Simulation summary

pristine Cu(111), reaction RuO4 → RuO3* + O* at a full inhibitor layer of benzotriazole (bound by benzotriazole → C6H4N3* + ½ H2; 4.7 per nm²), less one molecule per cell,, A = 1.48 nm², P = 10 Pa by transition-state theory on r2SCAN+rVV10 (remark: not checked against measurements; from a constrained structure, not a true saddle; its electronic state is in doubt; the adsorbed precursor is ionized, so this holds only at about one per cell; the inhibitors move aside, over an unknown barrier; the rate leaves out the wait in a deeper state, so may be far too fast; the top may be a constrained point on the way into the layer; with estimated vibrations) => log₁₀ of the Arrhenius prefactor for the surface reaction starting from the adsorbed state, in s⁻¹, at 250 °C 12.1, log10 of the surface reaction rate constant relative to the adsorbed state, k in s⁻¹, T = 250 °C 9.4
MnP-type IrSi, geometry optimized at the r²SCAN level, axis convention b < a < c by r2SCAN + spin-orbit coupling + Boltzmann transport with a constant mean free path (remark: the same calculation in r2SCAN missed its lab check; the lattice has imaginary phonons at 295 K in one or more functionals; so anisotropic that a polycrystal's value can lie far from the mean) => apparent carrier concentration from the magnitude of the mean Hall coefficient at 295 K 1.17 ×10²² cm⁻³, Hall mobility μ$_{H}$ at 295 K per nanometer of mean free path 3.07 cm2/V·s
α-cristobalite SiO$_{2}$(101) slab with single (Q3) silanols at a coverage of 4.9 nm⁻², surface O atom (bonded to Si, and to Si of the adsorbate; 0.1 Å above the adsorbate-free surface's top heavy atom) beside the adsorbed product of the step O-SiH(NMe2)2* → O-SiH2(NMe2)* + MeN=CH2 (earlier: SiH(NMe2)3 binds at O-H and loses NMe2 as HNMe2), areal coverage of 0.61 per square nanometer by HSE06 ΔSCF on r2SCAN+rVV10 geometries (remark: its lab check passed, but had no case like this; the product may have lower forms) => O 1s binding energy (referenced to the vacuum level of the adsorbate-free surface, calibrated to one measured line) 537.99 eV, O 1s chemical shift referenced to the substrate's own O 1s line 0.04 eV
Al/Ta co-substituted rutile TiO$_{2}$ (1 Al and 1 Ta per 8 f.u., each replacing one Ti), (110) epilayer, 0% biaxial strain, most stable atomic arrangement identified, sp. gr. Cm, ideal rutile crystal axes chosen so that a ≤ b by DFT-LDA (remark: not checked against measurements; for one orientation of the dopants; undoped rutile TiO2 comes out much too soft; includes local shifts around the defects) => average polar displacement of Ti along a 0.017 Å, average Ti polar off-centering along b 0.017 Å, average polar displacement of Ti along c 0.033 Å
O-vacancy defect in a-In-Ga-Zn-O of metal composition In:Ga:Zn = 2:1:3 (atomic), 162-atom supercell, sample 6 by r2SCAN meta-GGA (remark: a learned potential made the glass; not checked against measurements) => average energy across every O site after local relaxation only, relative to the most stable form found, +2 charge state 1.56 eV, standard deviation of the energy among all O sites at charge state +2 after local relaxation only 0.83 eV
aqueous equilibrium [SbF3(OH)]⁻ + HF ⇌ [SbF4(H2O)]⁻ by ωB97M-V/SMD//B3LYP-D4 with 12 explicit outer waters (remark: not checked against measurements, and ωB97M-V/SMD's mean absolute error on binding constants is 1.8 log units) => decadic logarithm of K$_{eq}$ at 25 °C 6.5, standard free energy of reaction (ΔG°_r, 25 °C) -36.9 kJ mol⁻¹
InGaZnO$_{4}$ in the amorphous phase, O atom (bonded to 1 Ga and 2 Zn; 3.58 Å from the defect) at interstitial H (charge +1; as a hydroxyl; nearest metals In at 2.5 Å, Ga at 2.6 Å, Ga at 2.7 Å, Zn at 2.7 Å and In at 3.0 Å) by r2SCAN meta-GGA (remark: such values missed their lab check; a learned potential made the glass) => ¹⁷O quadrupolar coupling constant C_Q 4.90 MHz, quadrupolar asymmetry parameter η$_{Q}$ 0.31
a-Ga-Zn-O (cation ratio Ga:Zn = 1:1), O atom (bonded to 2 Ga and 1 Zn; 3.96 Å from the defect) at an O vacancy (charge 0; the missing O was bonded to 3 Ga; nearest metals Ga at 1.5 Å, Ga at 1.7 Å, Ga at 2.7 Å, Zn at 3.1 Å and Zn at 3.2 Å) by LAK on r2SCAN geometries (remark: such values missed their lab check; a learned potential made the glass) => ¹⁷O quadrupolar coupling constant C_Q 4.66 MHz